First-principles data

According to HSE, Nb6PdGa (#200) has a density of states within about 0.2 eV of the Fermi energy of 1.254 states/eV per atom.

At the GGA-PBEsol level, CsLu2F7 (#65) shows a conduction-band effective mass of 0.52 m0.

At the MACE-MPA-0 (machine-learned potential) level, ordered Sn0.25Ge0.5Si0.25O2 (#10) (remark: without LO-TO splitting) shows an ω_max(Γ) of 807 cm-1.

At the HSE level, Nb2VMn3Al6 (#44) shows an E_form of 0.15 eV per atom.

According to r²SCAN, Sc3Co6ZnIn2 (#12) has a mean atomic volume of 14.1 Å³ per atom.

According to r²SCAN, PdNiGe (P4/nmm) (+1.5% biaxial strain in the (110) plane) has a lowest zone-center optical phonon frequency (negative if imaginary) of 91.12 cm-1.

At the r²SCAN level, CsNa2YCl6 (R3) shows a VRH shear modulus G of 7.12 GPa, a Young's modulus (Voigt–Reuss–Hill average) of 18.73 GPa, a stiffness matrix element C11 of 27.31 GPa, a stiffness matrix element C12 of 13.12 GPa and a stiffness matrix element C13 of 11.07 GPa.

At the MACE-MPA-0 (machine-learned potential) level, CMo2 (#164) shows a lowest zone-center optical phonon frequency (negative if imaginary) of 109.0 cm-1.

According to GGA-PBEsol, In5AlAs6 (P-4m2) has a VRH shear modulus G of 27.73 GPa, a Young's modulus (Voigt–Reuss–Hill average) of 71.71 GPa, a stiffness matrix element C11 of 100.3 GPa, a stiffness matrix element C12 of 28.28 GPa, a stiffness matrix element C13 of 45.32 GPa and a stiffness matrix element C33 of 80.88 GPa.

According to RPA@r2SCAN, lithium peroxide (#12) (remark: doubtful: it includes the strain energy of another functional's geometry) has an E_form of -1.58 eV per atom. Experiment gives Li2O2 (P63/mmc) a formation enthalpy of -151.7 kcal/mol (298 K).

At the HSE level, ordered GaP0.25As0.5Sb0.25 (#160) shows an E_form of -0.38 eV per atom.

According to GGA-PBEsol, Tl4As3Bi (P-43m) has a bulk modulus B of 41 GPa.

At the MGGAC level, SrInGeH (#156) (using the SrInSnH cell parameters) shows a calculated E_gap of 0.85 eV.

At the r2SCAN+SOC level, NaScCdCl6 (P3) shows a conduction-band effective mass of 2.11 m0.

According to r²SCAN, YTeF (#63) has a bulk modulus B of 50 GPa.

At the GGA-PBEsol level, rutile VO2 (P42/mnm) (+2% uniaxial strain along [110], other dimensions held) shows a density of states within about 0.2 eV of the Fermi energy of 0.520 states/eV per atom, an electron spin polarization in an energy window around E_F of 82.96 %, a largest local magnetic moment (spin contribution) of 0.883 Bohr magnetons, a strain energy of 6.077 meV per atom and an axial stress under uniaxial loading (tensile positive) of 9.707 GPa.